Simulation summary

DFT (PBEsol) run on Ni2CuIO6 [R3, no. 146] finished: lowest zone-center optical phonon frequency (negative if imaginary) = 107.4 cm-1
DFT (PBEsol) run on Au8Fe3 [C2/m, no. 12] finished: lowest zone-center optical phonon frequency (negative if imaginary) = 38.65 cm-1
DFT (PBEsol) run on Mn2CoGa [P4/mmm] finished: lowest zone-center optical phonon frequency (negative if imaginary) = 118.8 cm-1
PET-OMat-S (machine-learned potential) run on Ca3Ni2O5 [Cmmm] finished: lowest zone-center optical phonon frequency (negative if imaginary) = -89.84 cm-1
MACE-MPA-0 (machine-learned potential) run on Ni2ZrLaGe2 [P-3m1, no. 164] finished: lowest zone-center optical phonon frequency (negative if imaginary) = 79.36 cm-1
CHGNet 0.3.0 (machine-learned potential) run on Ge3Si [P21/m, no. 11], +2% biaxial strain in the (001) plane finished: lowest zone-center optical phonon frequency (negative if imaginary) = 36.10 cm-1
PET-OMat-S (machine-learned potential) run on Al2Mn7O6 [C2/m, no. 12] finished: lowest zone-center optical phonon frequency (negative if imaginary) = 18.32 cm-1
DFT (PBEsol) run on Ta7Cr [I4/mmm] finished: lowest zone-center optical phonon frequency (negative if imaginary) = 98.41 cm-1
SevenNet-0 (machine-learned potential) run on Zr3Si4C7 [R3m] finished: lowest zone-center optical phonon frequency (negative if imaginary) = 40.54 cm-1
DFT-LDA run on rock-salt yttrium mononitride [Fm-3m, no. 225], +1.6% biaxial strain in the (110) plane finished: lowest zone-center optical phonon frequency (negative if imaginary) = 120.3 cm-1
MACE-MPA-0 (machine-learned potential) run on SnAg4Au4 [I4/mmm, no. 139] finished: lowest zone-center optical phonon frequency (negative if imaginary) = 42.55 cm-1
PET-MAD-S 1.6 (machine-learned potential) run on Hf6Ta [I4/mmm, no. 139] finished: lowest zone-center optical phonon frequency (negative if imaginary) = 47.69 cm-1
DFT (PBEsol) run on Cd6Cu [R-3] (remark: doubtful: it relaxed to a cell whose proportions differ from the given one's by over 8%) finished: lowest zone-center optical phonon frequency (negative if imaginary) = 34.15 cm-1
SevenNet-0 (machine-learned potential) run on Hf4Sb2AsP [P-3m1, no. 164] finished: lowest zone-center optical phonon frequency (negative if imaginary) = 44.55 cm-1
PET-MAD-S 1.6 (machine-learned potential) run on ZnY2Sb4 [P-4m2, no. 115] finished: lowest zone-center optical phonon frequency (negative if imaginary) = 58.31 cm-1
SevenNet-l3i5 (machine-learned potential) run on P4Te3 [R-3m, no. 166] (remark: doubtful: it relaxed to a cell whose proportions differ from the given one's by over 8%) finished: lowest zone-center optical phonon frequency (negative if imaginary) = -84.58 cm-1
DFT (PBEsol) run on UPd4Sn [F-43m] (remark: doubtful) finished: lowest zone-center optical phonon frequency (negative if imaginary) = -75.93 cm-1
PET-OMAD-S (machine-learned potential) run on Si3C2Ge [C222, no. 21] finished: lowest zone-center optical phonon frequency (negative if imaginary) = 143.2 cm-1
r2SCAN meta-GGA run on B4P3As [R3m] finished: lowest zone-center optical phonon frequency (negative if imaginary) = 143.7 cm-1, average ε_∞ = 8.889, zero-frequency electronic refractive index (directional average) = 2.982, birefringence Δn (n_e − n_o) = 0.011
PET-OMat-S (machine-learned potential) run on Zn3MgHg2S6 [Pm, no. 6] finished: lowest zone-center optical phonon frequency (negative if imaginary) = 23.95 cm-1
r2SCAN meta-GGA run on Co6FeNi [Cmmm, no. 65] finished: lowest zone-center optical phonon frequency (negative if imaginary) = 112.6 cm-1
HSE06 hybrid DFT run on SrMgPd2Cd [I-4m2] finished: lowest zone-center optical phonon frequency (negative if imaginary) = 81.70 cm-1
PET-OMat-S (machine-learned potential) run on SnSiS2Se2, 2D sheet finished: lowest zone-center optical phonon frequency (negative if imaginary) = 93.04 cm-1
r2SCAN meta-GGA run on rhenium(VI) oxide [P6/mmm, no. 191] finished: lowest zone-center optical phonon frequency (negative if imaginary) = -57.68 cm-1
HSE06 hybrid DFT run on HfTiNbGe [P4mm] finished: lowest zone-center optical phonon frequency (negative if imaginary) = 132.7 cm-1
PET-OMat-S (machine-learned potential) run on In3Cu8Ag [R3m, no. 160] finished: lowest zone-center optical phonon frequency (negative if imaginary) = 62.21 cm-1
PET-OMat-S (machine-learned potential) run on Au5Fe [Cmmm, no. 65] (remark: not the ground state) finished: lowest zone-center optical phonon frequency (negative if imaginary) = 57.69 cm-1
PET-OMat-S (machine-learned potential) run on Mn5WHf4 [P4/mmm, no. 123] finished: lowest zone-center optical phonon frequency (negative if imaginary) = 42.56 cm-1
PET-OMat-S (machine-learned potential) run on Zn2Mg2Se3Te [P3m1, no. 156] finished: lowest zone-center optical phonon frequency (negative if imaginary) = 34.22 cm-1
MACE-MPA-0 (machine-learned potential) run on SnNi6Fe5 [C2/m, no. 12] finished: lowest zone-center optical phonon frequency (negative if imaginary) = 90.42 cm-1
DFT (PBEsol) run on AgPt4Ba [F-43m, no. 216] finished: lowest zone-center optical phonon frequency (negative if imaginary) = 53.42 cm-1
PET-OMat-S (machine-learned potential) run on AuFe2CrN [P4/mmm, no. 123] finished: lowest zone-center optical phonon frequency (negative if imaginary) = 126.0 cm-1